First-principles data

Compound & Space group & System & Method & Remark & Result \\
\hline
tetragonal Au$_3$InSb$_2$ & I4/mmm, no. 139 & shear strain of +5.4% between the [100] and [001] directions & SevenNet-l3i5 (machine-learned potential) & - & strain energy E$_s$ 1.294 meV per atom; τ 0.320 GPa \\
cubic GeTi$_7$ & Pm$\bar{3}$, no. 200 & - & HSE06 & - & density of states N(E) averaged over approximately E$_F$ ± 0.2 eV 0.923 states/eV per atom \\
orthorhombic Na$_2$P$_2$Pt & Cmcm, no. 63 & - & r2SCAN & - & theoretical density 4.746 g/cc; mean nearest-neighbor separation 2.538 Å; cell parameter a 5.776 Å; b-axis lattice constant 12.89 Å; cell length c 5.695 Å; mean radius of the first coordination shell around the sodium site 3.253 Å \\
Hf2Sn & Cmmm & - & r2SCAN & - & calculated E$_{gap}$ 0.00 eV \\
tetragonal Fe$_2$GaTi$_3$ & P4/mmm, no. 123 & - & PBEsol & - & E$_{form}$ -0.44 eV atom⁻¹ \\
trigonal MoV$_5$ & P$\bar{3}$m1, no. 164 & +1.2% isotropic strain within the (0001) plane & OFR2 & - & V/N 13.5 Å^3/atom \\
LiLuPdSn & F-43m & on the lattice of LiLuNiSn & SG4 & - & calculated E$_{gap}$ 0.53 eV \\
cubic Cu$_4$MgNb & F$\bar{4}$3m, no. 216 & - & optPBE-vdW & - & incompressibility 123 GPa \\
rhombohedral Au$_3$GeSr$_2$ & R$\bar{3}$m, no. 166 & +0.75% isotropic strain within the (0001) plane & HSE06 & without LO-TO splitting & highest optical phonon frequency at Γ 141 1/cm \\
PbCd2ZnSe4 & Pm & - & HSE06 & - & E$_{form}$ -0.65 eV atom⁻¹ \\
CaGa6 & P4/mmm & - & BLYP & doubtful: it includes the strain energy of another functional's geometry & E$_{form}$ -0.19 eV atom⁻¹ \\
ZnSc2Hf & P4/mmm & - & PBEsol & - & V/N 20.1 Å^3/atom \\
orthorhombic InPS$_3$ & Cmc2$_1$, no. 36 & - & r2SCAN+rVV10 & - & calculated E$_{gap}$ 0.52 eV \\
V3Zn & Cmmm & - & HSE12s & - & wavenumber of the lowest-lying optical phonon at the Brillouin zone centre (negative if imaginary) 95.24 1/cm \\
MgZnSn2As4 & I-4 & -1% biaxial strain in the (100) plane & PET-OMat-S (machine-learned potential) & without LO-TO splitting & highest optical phonon frequency at Γ 289 1/cm \\
TiCr2SiC4 & P3m1 & - & PBEsol & - & wavenumber of the lowest-lying optical phonon at the Brillouin zone centre (negative if imaginary) 124.2 1/cm \\